DFT results

* Ta2WMoP4 (space group Amm2): r2SCAN meta-GGA resistivity at 300 K 17.0 μΩ cm
* InGa4AlNSb5 (space group Cm): DFT-LDA density of states within about 0.4 eV of the Fermi level 0.153 states/eV per atom
* GdYIr3Ga (space group R3m), at 12 GPa: DFT (PBEsol) lattice constant a 5.402 Å, lattice constant c 11.79 Å, density 14.92 g/cm³, mean distance to the nearest neighbour 2.642 Å, shortest distance from Y to its first shell of neighbours 2.913 Å, longest distance from Y to its first shell of neighbours 3.270 Å
* B3Al2As4Sb (space group R3m): r2SCAN meta-GGA formation energy -0.05 eV/atom
* LiCdSeI (space group R3m): mBJ electron effective mass 0.24 m_e
* D019 WCo3 (space group P6_3/mmc), +3% biaxial strain in the (10-10) plane, other dimensions held: HSE06 hybrid DFT calculated band gap 0.00 eV
* Cd2GeSiN4 (space group I-4): GAM lowest optical phonon at the zone centre (negative if imaginary) 117.9 cm⁻¹, mean electronic relative permittivity 6.060, long-wavelength refractive index (mean over directions) 2.462, birefringence (extraordinary less ordinary index) -0.051
* In2Ga3P4Sb (space group R3m): r2SCAN meta-GGA calculated band gap 0.00 eV
* Mg2Zn4S3Te3 (space group P3m1): PET-OMAD-S (machine-learned potential) (remark: without LO-TO splitting) highest zone-center phonon 369 cm-1
* Cd2HgZnTe4 (space group Amm2): r2SCAN meta-GGA volume 33.6 Å³/atom
* anatase-type stannic oxide (space group I4_1/amd): HSE06 hybrid DFT formation energy -1.62 eV/atom [lab value: SnO2 (P42/mnm): formation enthalpy = -580.8 kJ/mol, or -2.0066 eV/atom (298 K, combustion calorimetry)]
* HfTe (space group P6_3mc): optB88-vdW energy relative to the P-6m2 structure 445.6 meV/atom